formula & symmetry & case & functional & remark & result \\
\hline
TiNi4Au & #216 & neutral Ti vacancy defect, 24-atom supercell & HSE06 & - & density of states within about 0.4 eV of the Fermi energy 0.516 states/eV per atom \\
Mg3RhAg2 & #123 & - & r2SCAN & - & volume per atom 16.9 Å3/atom \\
U2Pd2Sn(100) surface & #127 & 7.4 Å thick film & r2SCAN & - & density of states within about 0.2 eV of the Fermi energy 1.018 states/eV per atom; spin polarisation near the Fermi level 51.84 %; maximum local spin moment 2.842 μ_B \\
LaY3Ag2 & #123 & Ca-for-Y substitution (8-fold site), 1 out of 12 & r2SCAN & - & substitutional energy 0.04 eV \\
Hf3CrCo8 & #160 & neutral Cr on the Co site (site 4 of 4), vs. pure elements, 36 atoms/cell & r²SCAN+rVV10 & doubtful: it includes the strain energy of another functional's geometry & defect formation energy 0.85 eV \\
AgSn2Bi(010) surface & #11 & 13.0 Å thick film & HSE06 & doubtful: it includes the strain energy of another functional's geometry & specific surface energy 0.56 J/m² \\
Y2OsNiSi4 & #6 & - & HSEsol & - & theoretical energy gap 0.00 eV \\
PdNiIn4 & #69 & Pb-for-In substitution, 1 out of 16 & r2SCAN & - & unit cell dimension a 9.116 angstrom; b-axis lattice constant 9.030 angstrom; c 11.58 angstrom; mean dopant–neighbour distance over the 4 closest atoms 2.868 angstrom; ΔV_atom/V_atom 1.036 % \\